Calculated properties

encounter complex in the gas-phase protolytic reaction of CuI with H2O2 yielding Cu(OOH) and HI, total electron spin 0; PBE0-D3(BJ)//ωB97X-D3(BJ) (remark: not checked against measurements); H(298 K) − ΣH(free reactants, 298 K): -83.2 kJ/mol
BiSbTe3 (P2/m), Re on Bi's site, an ordered alloy; DD-RSH-CAM (remark: this method missed its lab check); highest stable charge state: 1 e; lower end of the stable charge-state range: 0.00 e
α-cristobalite SiO2(101) with 4.9 single silanols per nm², reaction O-WCl5* + H2O → O-WCl4(OH)* + HCl (co-reactant's ligand exchange; following O-H* + WCl6 → O-WCl5* + HCl; the grafted W is bonded to one O of the surface), 1.63 nm² cell; transition-state theory on RPBE//r2SCAN+rVV10 (remark: r2SCAN+rVV10 missed its lab check on barriers); base-10 log of the elementary-step rate constant, in s⁻¹, from the adsorbed initial state at 300 °C: 0.6; base-10 log of the elementary-step rate constant, in s⁻¹, from the adsorbed initial state at 400 °C: 2.3
monoclinic HfO2(001) on amorphous SiO2, O atom (bonded to 4 Hf at 2.08 to 2.42 Å; 2.1 Å from the defect's centre; 5.3 Å into the monoclinic HfO2 from the interface) at an O vacancy (charge +2; 5.9 Å into the monoclinic HfO2 from the interface) in a stack; PBEsol ΔSCF on HSE06 geometries (remark: atoms' shifts narrowly missed their lab check; one small model of the interface); defect-induced shift in the O 1s binding energy of the same atom: 0.78 eV; initial-state O 1s binding energy shift relative to the same atom in the defect-free structure: 0.86 eV; final-state term of ΔEB(O 1s) relative to the same atom in the defect-free model: -0.08 eV
bare monoclinic HfO2(-111), one impact of a neutral 25 eV N atom, incident along the normal, aimed at a point 0.1 Å from the highest Hf atom, on a line that passes 1.69 Å from O at the top and 0.10 Å from Hf 0.9 Å below the top, slab at 0 K, at the moment of the greatest force on the projectile; r²SCAN (remark: not checked against measurements; one trajectory, not a mean); potential energy V (zero for the slab at rest with the projectile far away): 23.01 eV
amorphous Ga-Zn oxide (Ga:Zn = 2:1), Ga atom (bonded to 4 O; to 5 O without the defect; 3.42 Å from the defect) at an O vacancy (charge +2; the missing O was bonded to 2 Ga and 1 Zn; nearest metals Ga at 2.3 Å, Ga at 2.5 Å, Ga at 2.6 Å, Zn at 3.1 Å and Ga at 3.4 Å); HSE06 on r2SCAN geometries (remark: such values missed their lab check; a learned potential made the glass); ⁷¹Ga quadrupolar coupling constant C_Q: 14.2 MHz
gas-phase dissociative ionization e⁻ + Ge(NH2)(dmamp) → Ge(NH2)⁺ + dmamp + 2 e⁻, dmamp: 1-dimethylamino-2-methyl-2-propoxo; r2SCAN-D4//ωB97X-D3(BJ) (remark: not checked against measurements); thermochemical threshold at 0 K: 10.76 eV
reaction Si(CH3)2(N(C(CH3)(NCH(CH3)2))(CH(CH3)2))* → Si(CH3)(N(C(CH3)(NCH(CH3)2))(CH(CH3)2))* + CH3* on Co(0001); harmonic transition-state theory on r2SCAN+rVV10//rev-vdW-DF2 (remark: the same calculation in rev-vdW-DF2 missed its lab check on barriers; its magnetic state may differ from rev-vdW-DF2's); log10 of the forward rate constant in s⁻¹ at 200 °C: 2.5; log10 of the forward rate constant in s⁻¹ at 300 °C: 4.2; log10 of the forward rate constant in s⁻¹ at 400 °C: 5.3; base-10 logarithm of the per-site reverse rate constant in s⁻¹ at 300 °C and unit coverages: 1.9
pristine Ir(111), ordered monolayer of the sulfonic acid C12H26O3S (R-SO3H → RSO3* + ½ H2, R = dodecyl), packing density 5.24 molecules/nm², 1 per supercell; optB88-vdW on rev-vdW-DF2 geometries (remark: this kind of calculation missed its lab check; such changes were mostly too negative; noisy by about 0.05 eV); work function change upon coating: -3.43 eV
reaction H2O* + O* → 2 OH* on Si/Ti-terminated C54-TiSi2(131) (axes a < b < c); RPBE//rev-vdW-DF2; energy barrier measured from the isolated adsorbed reactants: 0.56 eV
amorphous In-Zn-O with In:Zn = 1:2, Zn atom (bonded to 5 O; 3.01 Å from the defect) at an O vacancy holding one H (charge -1; as H on metal; the missing O was bonded to 3 In and 2 Zn; nearest metals In at 1.8 Å, Zn at 2.1 Å, In at 2.3 Å, In at 2.8 Å and Zn at 2.9 Å); r²SCAN (remark: such values missed their lab check; a learned potential made the glass; it may ionize in a larger cell; metals trap two of the electrons, and in HSE06 such forms are almost never as stable as charge +1); nuclear quadrupole coupling constant C_Q of ⁶⁷Zn: -9.4 MHz; asymmetry parameter η of the electric field gradient tensor: 0.53
O vacancy with added 2 H near the interface of La-doped HfO2/SiO2 on Si(001), at 0.2 Å from interface 2 into a-HfO2 (first SiO2/a-HfO2 interface); r²SCAN (remark: one site in one model; the same calculation in HSE06 missed its lab check); trap energy ET − EV for the +2/0 transition, referenced to the Si valence band: 0.59 eV
amorphous Ga-Zn oxide (Ga:Zn = 1:1), O atom (bonded to 2 Ga and 1 Zn; 2.97 Å from the defect) at interstitial H (charge -1; as H on metal; nearest metals Zn at 1.6 Å, Zn at 1.7 Å, Ga at 2.8 Å, Ga at 3.3 Å and Zn at 3.4 Å); LAK on r2SCAN geometries (remark: such values missed their lab check; a learned potential made the glass; usually not the lowest form at this charge; includes a lasting rearrangement of the glass); oxygen-17 quadrupolar coupling C_Q: 5.42 MHz
a single P adatom on Rh(100); transition-state theory on r2SCAN+rVV10 (remark: this method missed its lab check on barriers; the program warned about an electronic state); site-to-site jump frequency per path along the easiest direction at 25 °C: 5.8e-12 s⁻¹; site-to-site jump frequency per path along the easiest direction at 100 °C: 3.9e-07 s⁻¹; site-to-site jump frequency per path along the easiest direction at 250 °C: 0.12 s⁻¹; site-to-site jump frequency per path along the easiest direction at 400 °C: 140 s⁻¹
hydroxylated α-Al2O3(0001), with 15.3 bridging OH per nm², band of the antisymmetric deformation of CH3 bonded to N (mixed with the antisymmetric deformation of CH3 bonded to Si; 4 modes per cell) at the reacting site before the step O-H* + O-SiMe2(NMe2)* → (O)2SiMe2* + HNMe2 (earlier: SiMe2(NMe2)2 binds at O-H and loses NMe2 as HNMe2), 1.4 nm² cell; rev-vdW-DF2 (remark: such values missed their lab check in r2SCAN+rVV10); harmonic band position averaged over modes with intensities as weights: 1449 cm⁻¹
GaAlAs2 (P-4m2) at a substitutional Cd doping level of 1.4×10²¹/cm³ (12.5% of Al positions), neutral dopants arranged periodically in an ordered alloy, fixed undoped r2SCAN cell, without spin-orbit interaction; LAK on r2SCAN geometries (remark: the same calculation in HSE06 missed its lab check); computed ΔEg on doping (host-like band edges): -0.147 eV